Computed values

Q: What does DFT-r2SCAN give for Ba$_2$ScZrO$_6$ (Fm$\bar{3}$m)?
A: The ρ$_{calc}$ is 5.700 g/cm3, the average nearest-neighbour interatomic distance is 2.269 Å, the lattice parameter along the a axis is 8.390 Å and the mean Zr-site bond distance (CN = 6) is 2.093 Å.

Q: What does PBEsol+DMFT give for half-Heusler TiRhSb (F-43m)?
A: The largest screened d-shell local moment in the paramagnetic phase is 0.044 μ_B and the instantaneous d-shell moment (maximum over sites) is 1.585 μ_B.

Q: What does DFT-r2SCAN give for Ti$_6$GaC (R$\bar{3}$)?
A: The formation energy is -0.40 eV per atom.

Q: What does DFT-HSE06 give for HfSiC$_2$ (Pmn2$_1$) (remark: doubtful: it includes the strain energy of another functional's geometry)?
A: The formation energy is -0.27 eV per atom.

Q: What does AM05 give for AgCd$_2$AlS$_4$ (I$\bar{4}$2m)?
A: The CBM effective mass is 0.17 m0.

Task: estimate the PET-MAD-S 1.6 (machine-learned potential) result for SrAgZn$_2$Sn (Imm2).
Answer: volume 22.7 Å³/atom

Task: estimate the PET-OMAD-S+D3(BJ) (machine-learned potential) result for ScBr$_3$ (R$\bar{3}$).
Answer: volume 27.5 Å³/atom

Task: estimate the PET-OMat-S (machine-learned potential) result for ZrNb$_4$VN$_6$ (R3).
Answer: formation energy -1.17 eV per atom